Simulation summary

At the GGA-PBEsol level, F6PdPt (11-20) (space group R-3) (t_film = 10.5 Å) (remark: doubtful: it includes the strain energy of another functional's geometry) shows a surface energy per unit area of 0.53 J m-2.
According to LDA+U, the (001) surface of dicalcium cuprate (Ca2CuO3) (space group Immm) (t_film = 18.1 Å) (remark: doubtful: it includes the strain energy of another functional's geometry) has a surface energy per unit area of 1.04 J m-2.